compound  space group  system  functional  result
MnMoO4 (manganese molybdate)  Cmcm  (011) facet  r2SCAN+U  ionization energy 6.56 eV
NiV4S8  C2/m  -  hybrid DFT (HSE06)  calculated minimum vertical gap between the valence and conduction bands 1.21 eV
Sr2La2Sc2O7S  Cmmm  -  hybrid DFT (HSE06)  calculated band-gap energy 4.39 eV
(021) Y3Pd surface  Pnma  -  DFT (r2SCAN)  work function Φ 3.23 eV